Calculated properties

## nickel monoaluminide (NiAl) (Pm$\bar{3}$m), Sn at the Ni position, rich limits from the elemental reference phases or the onset of spontaneous vacancy formation, neglecting secondary compound phases
r2SCAN results
remark: not checked against measurements
dissolution energy of Sn from bulk Sn (Ni-rich): 3.65 eV
dissolution energy of Sn from bulk Sn (Al-rich): 2.60 eV

## an extra Sc atom in amorphous Si3N4, charge +2, Fermi level at mid-gap, mean over cells' lowest sites
r²SCAN+rVV10 on r²SCAN geometries results
remark: not checked against measurements; a learned potential made the glass; the guest binds to a flaw of the glass in some cells; an electronic state is unsure; the glass settled further in some cells
solution energy with bulk scandium as the reference state: -1.11 eV
formation energy with μ_Sc set to the energy of an isolated Sc atom: -5.31 eV

## interstitial Rh atom in amorphous hydrogenated silicon nitride, a-SiN:H, containing 20 at.% H, charge q = -1, E$_{F}$ − E$_{VBM}$ = E$_{g}$/2, mean of the per-cell minimum-energy sites
r2SCAN results
remark: not checked against measurements; the glass is a bond-switching model; the glass settled further in some cells
solution energy with bulk rhodium as the reference state: 1.22 eV
formation energy with μ_Rh set to the energy of an isolated Rh atom: -4.19 eV

## amorphous SiO2, one HF molecule, at one cell's lowest site, centred 2.57 Å from the nearest atom of the undisturbed glass, closest contact H to O 1.66 Å
rev-vdW-DF2 on r²SCAN+rVV10 geometries results
remark: not checked against measurements; a learned potential made the glass
solution energy E$_{sol}$ (gas-phase reference, negative = bound): -0.45 eV

## Ta$_{4}$N$_{5}$ (I4/m), Si at the Ta position
r2SCAN results
remark: not checked against measurements
Si impurity formation energy, referenced to bulk Si and bulk Ta: 2.66 eV

## Sn interstitial in a-Ti$_{42}$C$_{17}$N$_{41}$, relaxed from the largest voids, site-averaged
PBEsol on r²SCAN geometries results
remark: not checked against measurements; a learned potential made the glass; the glass settled further at some sites
solution energy with bulk tin as the reference state: 0.76 eV

## B/P co-doped amorphous silica (3 B and 2 P per 14 Si, Si$_{28}$B$_{6}$P$_{4}$O$_{75}$ supercell), one H2 molecule, most favorable site in one cell, center to nearest glass atom 2.98 Å before insertion, shortest contact after insertion 2.73 Å for H–O
r²SCAN+rVV10 results
remark: not checked against measurements; the glass is a bond-switching model
solution energy E$_{sol}$ (gas-phase reference, negative = bound): -0.12 eV
E$_{sol}$(with ZPE) − E$_{sol}$(without ZPE): 0.06 eV

## titanium(III) nitride (TiN) (Fm$\bar{3}$m), interstitial Ag
RPBE on r²SCAN geometries results
remark: not checked against measurements
impurity formation energy of Ag with μ_Ag = E$_{bulk}$(Ag): 11.96 eV

## Nb4N3 (I4/mmm), Co on Nb's site, the lowest of the inequivalent sites, rich limits set by the pure elements or spontaneous vacancies, ignoring other compounds
RPBE on r²SCAN geometries results
remark: not checked against measurements
dissolution energy of Co from bulk Co (Nb-rich): 2.23 eV
dissolution energy of Co from bulk Co (N-rich): 0.86 eV

## hydrogenated amorphous silicon nitride (SiN:H) with 20% H (modelled as Si44N62H26), one Kr atom, at one cell's lowest site, centred 2.19 Å from the nearest atom of the undisturbed glass, closest contact Kr to H 2.49 Å
PBE0-D3(BJ) on r²SCAN+rVV10 geometries results
remark: not checked against measurements; the glass is a bond-switching model
solution energy E$_{sol}$ (gas-phase reference, negative = bound): 0.37 eV

## Mo interstitial in a-Zr$_{2}$Al$_{2}$O$_{7}$, for q = 0, averaged over cells with only the lowest-energy site of each counted
r²SCAN+rVV10 on r²SCAN geometries results
remark: not checked against measurements; a learned potential made the glass
solution energy with bulk molybdenum as the reference state: 3.48 eV
formation energy with μ_Mo set to the energy of an isolated Mo atom: -2.51 eV

## wolfram (W) (Im$\bar{3}$m), one fluorine atom captured by a single vacancy, vacancy creation plus F insertion beside 5 W, HF dissociating to supply F and give off H$_{2}$
PBEsol on rescaled r²SCAN geometries results
remark: not checked against measurements
E$_{sol}$ (no ZPE): 5.00 eV
solution energy E$_{sol}$ with r²SCAN ZPE: 4.92 eV